Ge(100)-(2×1) with every dimer capped by one OH and one H, the OH groups aligned on one side of the row, O atom (in O2; bonded to O, and to Ge of the surface; one of 2 alike) of reacted O2 (inserted into a surface Ge-Ge bond), adsorbed at a surface density of 0.78 × 10¹⁴ per cm² by r²SCAN on r²SCAN+rVV10 geometries (remark: other products may be lower; less sure, as electrons probably drifted into a level that the hole pulls down) -> q_Bader(O) with the core hole (hole charge included) -0.40 e, ΔN_Bader of the adsorbate (core-hole state minus ground state, overestimates charge transfer) 0.62
exit-channel complex of the gas-phase PtF₆ + Al(CH₃)₂Cl → PtClF₅ + Al(CH₃)₂F ligand exchange, triplet spin state by ωB97M-V//ωB97X-D3(BJ) (remark: not checked against measurements; strong spin-orbit coupling is left out) -> H − H(separated reactants) at 298 K -460.6 kJ/mol